CuInGe$_2$P$_4$ (Pc, no. 7) | DFT (r2SCAN) | volumetric mass density: 4.51 g cm⁻³ | E$_{hull}$ (compound itself excluded from the hull): 11 meV/atom | E$_{coh}$: 3.64 eV/atom
InGaS$_2$ (I4/mcm, no. 140) | r2SCAN+rVV10 | volumetric mass density: 4.52 g cm⁻³ | E$_{coh}$: 3.61 eV/atom